Calculations on Ba2LaTaO6 (Fm-3m) with DFT-r2SCAN yield an electron effective mass mn* (density of states) of 3.5 mₑ, an effective conduction band density of states (300 K) of 1.7e+20 per cm³, an energy offset of the second conduction band from the first of 0.00 eV, a hole effective mass of 2.5 mₑ, a density-of-states mass md* for holes of 12 mₑ and a valence band effective density of states Nv at 300 K of 1e+21 per cm³.
With r2SCAN+rVV10, we obtain for C18H14N2O3S (P-1) an electron effective mass mn* (density of states) of 6.3 mₑ, an effective conduction band density of states (300 K) of 4e+20 per cm³, an energy offset of the second conduction band from the first of 0.15 eV, a hole effective mass of 14 mₑ, a density-of-states mass md* for holes of 9.5 mₑ and a valence band effective density of states Nv at 300 K of 7.3e+20 per cm³.
Calculations on C5H6NO3P (Pna2_1) with r2SCAN+rVV10 yield an electron effective mass mn* (density of states) of 3.3 mₑ, an effective conduction band density of states (300 K) of 1.5e+20 per cm³, an energy offset of the second conduction band from the first of 0.00 eV, a hole effective mass of 7.3 mₑ, a density-of-states mass md* for holes of 11 mₑ and a valence band effective density of states Nv at 300 K of 9.8e+20 per cm³.
Calculations on Y2PoO2 (I4/mmm) with DFT-r2SCAN yield an electron effective mass mn* (density of states) of 3.1 mₑ, an effective conduction band density of states (300 K) of 1.3e+20 per cm³, an energy offset of the second conduction band from the first of 1.30 eV, a hole effective mass of 0.37 mₑ, a density-of-states mass md* for holes of 2.6 mₑ and a valence band effective density of states Nv at 300 K of 1.1e+20 per cm³.
Calculations on KSr3RhO6 (R-3c) with DFT-r2SCAN yield an electron effective mass mn* (density of states) of 11 mₑ, an effective conduction band density of states (300 K) of 9.7e+20 per cm³, an E(next same-spin CB) − E(lowest CB) of 0.00 eV, a hole effective mass of 5.1 mₑ, a density-of-states mass md* for holes of 7.7 mₑ and a valence band effective density of states Nv at 300 K of 5.4e+20 per cm³.
With r2SCAN+rVV10, we obtain for Ga7Te10 (R32) an electron effective mass mn* (density of states) of 3.0 mₑ, an effective conduction band density of states (300 K) of 1.3e+20 per cm³, an energy offset of the second conduction band from the first of 0.01 eV, a hole effective mass of 2.5 mₑ, a density-of-states mass md* for holes of 5.0 mₑ and a valence band effective density of states Nv at 300 K of 2.8e+20 per cm³.
With DFT-r2SCAN, we obtain for KHSiO3 (Cmce) an electron effective mass mn* (density of states) of 0.50 mₑ, an effective conduction band density of states (300 K) of 9e+18 per cm³, an energy offset of the second conduction band from the first of 1.12 eV, a hole effective mass of 7.6 mₑ, a density-of-states mass md* for holes of 13 mₑ and a valence band effective density of states Nv at 300 K of 1.1e+21 per cm³.
Calculations on Cs3Mn2O4 (P2_1/c) with r2SCAN+U yield an electron effective mass mn* (density of states) of 13 mₑ, an effective conduction band density of states (300 K) of 1.2e+21 per cm³, an E(next same-spin CB) − E(lowest CB) of 0.00 eV, a hole effective mass of 9.3 mₑ, a density-of-states mass md* for holes of 8.6 mₑ and a valence band effective density of states Nv at 300 K of 6.3e+20 per cm³.
With r2SCAN+U, we obtain for CeFe2GeO6 (C2/m) an electron effective mass mn* (density of states) of 32 mₑ, an effective conduction band density of states (300 K) of 4.5e+21 per cm³, an E(next same-spin CB) − E(lowest CB) of 0.01 eV, a hole effective mass of 6.6 mₑ, a density-of-states mass md* for holes of 9.0 mₑ and a valence band effective density of states Nv at 300 K of 6.8e+20 per cm³.
With DFT-r2SCAN, we obtain for Nb4Rh5As5 (I-4) an electron effective mass mn* (density of states) of 1.1 mₑ, an effective conduction band density of states (300 K) of 2.7e+19 per cm³, an energy offset of the second conduction band from the first of 0.40 eV, a hole effective mass of 2.0 mₑ, a density-of-states mass md* for holes of 6.2 mₑ and a valence band effective density of states Nv at 300 K of 3.9e+20 per cm³.
Calculations on KTlSiTe2S (C2/m) with r2SCAN+rVV10 yield an electron effective mass mn* (density of states) of 2.1 mₑ, an effective conduction band density of states (300 K) of 7.6e+19 per cm³, an energy offset of the second conduction band from the first of 0.30 eV, a hole effective mass of 0.54 mₑ, a density-of-states mass md* for holes of 3.4 mₑ and a valence band effective density of states Nv at 300 K of 1.6e+20 per cm³.
With r2SCAN+U, we obtain for Sr4MnRe2O12 (R-3m) an electron effective mass mn* (density of states) of 3.9 mₑ, an effective conduction band density of states (300 K) of 1.9e+20 per cm³, an E(next same-spin CB) − E(lowest CB) of 0.01 eV, a hole effective mass of 11 mₑ, a density-of-states mass md* for holes of 22 mₑ and a valence band effective density of states Nv at 300 K of 2.5e+21 per cm³.
Calculations on TlNpCl5 (C2/c) with r2SCAN+rVV10 yield an electron effective mass mn* (density of states) of 13 mₑ, an effective conduction band density of states (300 K) of 1.2e+21 per cm³, an E(next same-spin CB) − E(lowest CB) of 0.06 eV, a hole effective mass of 6.2 mₑ, a density-of-states mass md* for holes of 5.1 mₑ and a valence band effective density of states Nv at 300 K of 2.9e+20 per cm³.
Calculations on C14H12O2S2 (P-1) with r2SCAN+rVV10 yield an electron effective mass mn* (density of states) of 6.9 mₑ, an effective conduction band density of states (300 K) of 4.5e+20 per cm³, an energy offset of the second conduction band from the first of 0.03 eV, a hole effective mass of 8.9 mₑ, a density-of-states mass md* for holes of 8.2 mₑ and a valence band effective density of states Nv at 300 K of 5.9e+20 per cm³.
Calculations on C7H8O3 (P-1) with r2SCAN+rVV10 yield an electron effective mass mn* (density of states) of 9.4 mₑ, an effective conduction band density of states (300 K) of 7.2e+20 per cm³, an energy offset of the second conduction band from the first of 0.00 eV, a hole effective mass of 5.4 mₑ, a density-of-states mass md* for holes of 8.6 mₑ and a valence band effective density of states Nv at 300 K of 6.3e+20 per cm³.
With r2SCAN+rVV10, we obtain for C10H8Cl3N3OS (P-1) an electron effective mass mn* (density of states) of 5.1 mₑ, an effective conduction band density of states (300 K) of 2.9e+20 per cm³, an energy offset of the second conduction band from the first of 0.09 eV, a hole effective mass of 7.0 mₑ, a density-of-states mass md* for holes of 7.9 mₑ and a valence band effective density of states Nv at 300 K of 5.5e+20 per cm³.
Calculations on Cs4AlSbCl12 (P4/mmm) with r2SCAN+rVV10 yield an electron effective mass mn* (density of states) of 1.3 mₑ, an effective conduction band density of states (300 K) of 3.7e+19 per cm³, an energy offset of the second conduction band from the first of 3.95 eV, a hole effective mass of 2.7 mₑ, a density-of-states mass md* for holes of 3.7 mₑ and a valence band effective density of states Nv at 300 K of 1.8e+20 per cm³.
With r2SCAN+U+rVV10, we obtain for NiFeCl5 (C2/c) an electron effective mass mn* (density of states) of 2.2 mₑ, an effective conduction band density of states (300 K) of 8e+19 per cm³, an E(next same-spin CB) − E(lowest CB) of 0.08 eV, an energy offset to the CBM of the other spin channel of 1.07 eV, a hole effective mass of 2.1 mₑ and a density-of-states mass md* for holes of 3.1 mₑ.
With DFT-r2SCAN, we obtain for KCa2ReN4 (Pmn2_1) an electron effective mass mn* (density of states) of 4.9 mₑ, an effective conduction band density of states (300 K) of 2.7e+20 per cm³, an energy offset of the second conduction band from the first of 0.00 eV, a hole effective mass of 9.2 mₑ, a density-of-states mass md* for holes of 10 mₑ and a valence band effective density of states Nv at 300 K of 8e+20 per cm³.
With r2SCAN+rVV10, we obtain for RhH2Cl6 (C2/c) an electron effective mass mn* (density of states) of 9.9 mₑ, an effective conduction band density of states (300 K) of 7.8e+20 per cm³, an E(next same-spin CB) − E(lowest CB) of 1.52 eV, a hole effective mass of 6.1 mₑ, a density-of-states mass md* for holes of 5.9 mₑ and a valence band effective density of states Nv at 300 K of 3.6e+20 per cm³.
Calculations on Na2SrMg(PO4)2 (C2/c) with DFT-r2SCAN yield an electron effective mass mn* (density of states) of 0.47 mₑ, an effective conduction band density of states (300 K) of 8.2e+18 per cm³, an energy offset of the second conduction band from the first of 0.83 eV, a hole effective mass of 6.3 mₑ, a density-of-states mass md* for holes of 12 mₑ and a valence band effective density of states Nv at 300 K of 1e+21 per cm³.
Calculations on Cs4NaCuO2Se (P4/mmm) with r2SCAN+rVV10 yield an electron effective mass mn* (density of states) of 0.46 mₑ, an effective conduction band density of states (300 K) of 7.9e+18 per cm³, an energy offset of the second conduction band from the first of 0.89 eV, a hole effective mass of 3.3 mₑ, a density-of-states mass md* for holes of 12 mₑ and a valence band effective density of states Nv at 300 K of 1.1e+21 per cm³.
Calculations on Ba2NiTcO6 (R-3m) with r2SCAN+U yield an electron effective mass mn* (density of states) of 7.4 mₑ, an effective conduction band density of states (300 K) of 5.1e+20 per cm³, an E(next same-spin CB) − E(lowest CB) of 0.00 eV, an energy offset to the CBM of the other spin channel of 0.32 eV, a hole effective mass of 9.1 mₑ and a density-of-states mass md* for holes of 10 mₑ.
With r2SCAN+U, we obtain for SrCrCmZrO6 (R3m) an electron effective mass mn* (density of states) of 33 mₑ, an effective conduction band density of states (300 K) of 4.8e+21 per cm³, an E(next same-spin CB) − E(lowest CB) of 0.11 eV, a hole effective mass of 5.1 mₑ, a density-of-states mass md* for holes of 9.0 mₑ and a valence band effective density of states Nv at 300 K of 6.8e+20 per cm³.
With DFT-r2SCAN, we obtain for dipotassium hexafluorostannate (K2SnF6) (P-3m1) an electron effective mass mn* (density of states) of 0.70 mₑ, an effective conduction band density of states (300 K) of 1.5e+19 per cm³, an energy offset of the second conduction band from the first of 4.41 eV, a hole effective mass of 11 mₑ, a density-of-states mass md* for holes of 27 mₑ and a valence band effective density of states Nv at 300 K of 3.4e+21 per cm³.
With r2SCAN+rVV10, we obtain for GdICl2 (C2/m) an electron effective mass mn* (density of states) of 48 mₑ, an effective conduction band density of states (300 K) of 8.4e+21 per cm³, an E(next same-spin CB) − E(lowest CB) of 0.02 eV, a hole effective mass of 4.9 mₑ, a hole mass mh along the layers of 8.0 mₑ and a density-of-states mass md* for holes of 8.6 mₑ.
Calculations on AgCoF3 (C2/m) with r2SCAN+U yield an electron effective mass mn* (density of states) of 0.59 mₑ, an effective conduction band density of states (300 K) of 1.1e+19 per cm³, an E(next same-spin CB) − E(lowest CB) of 1.94 eV, a hole effective mass of 3.5 mₑ, a density-of-states mass md* for holes of 6.8 mₑ and a valence band effective density of states Nv at 300 K of 4.5e+20 per cm³.
With DFT-r2SCAN, we obtain for chalcopyrite copper iron disulfide an electron effective mass mn* (density of states) of 1.8 mₑ, an effective conduction band density of states (300 K) of 6.3e+19 per cm³, an E(next same-spin CB) − E(lowest CB) of 0.13 eV, a hole effective mass of 1.1 mₑ, a density-of-states mass md* for holes of 1.9 mₑ and a valence band effective density of states Nv at 300 K of 6.5e+19 per cm³.
Calculations on Cs3Ge2BO7 (C2/c) with DFT-r2SCAN yield an electron effective mass mn* (density of states) of 0.44 mₑ, an effective conduction band density of states (300 K) of 7.2e+18 per cm³, an energy offset of the second conduction band from the first of 1.20 eV, a hole effective mass of 13 mₑ, a density-of-states mass md* for holes of 14 mₑ and a valence band effective density of states Nv at 300 K of 1.3e+21 per cm³.
Calculations on OsO(PO4) (C2/c) with DFT-r2SCAN yield an electron effective mass mn* (density of states) of 5.0 mₑ, an effective conduction band density of states (300 K) of 2.8e+20 per cm³, an E(next same-spin CB) − E(lowest CB) of 0.06 eV, a hole effective mass of 0.71 mₑ, a density-of-states mass md* for holes of 3.1 mₑ and a valence band effective density of states Nv at 300 K of 1.3e+20 per cm³.
With r2SCAN+U+rVV10, we obtain for CsTlWCl6 (P312) an electron effective mass mn* (density of states) of 9.6 mₑ, an effective conduction band density of states (300 K) of 7.4e+20 per cm³, an E(next same-spin CB) − E(lowest CB) of 0.97 eV, a hole effective mass of 2.8 mₑ, a density-of-states mass md* for holes of 5.3 mₑ and a valence band effective density of states Nv at 300 K of 3.1e+20 per cm³.
Calculations on KAu2SbS4 (I222) with r2SCAN+rVV10 yield an electron effective mass mn* (density of states) of 2.1 mₑ, an effective conduction band density of states (300 K) of 7.5e+19 per cm³, an energy offset of the second conduction band from the first of 0.97 eV, a hole effective mass of 0.64 mₑ, a density-of-states mass md* for holes of 0.77 mₑ and a valence band effective density of states Nv at 300 K of 1.7e+19 per cm³.